First-principles data

Compound & Symmetry & Method & Result \\
\hline
AcGa & Cmcm & r²SCAN & ε1 at 633 nm 4.8; imaginary part of the dielectric function at 633 nm 21 \\
InAu8Ca3 & R3m & r²SCAN & energy width ΔE of the hyperbolic window 0.00 eV; ⟨ε2^inter⟩ (800–2500 nm) 53 \\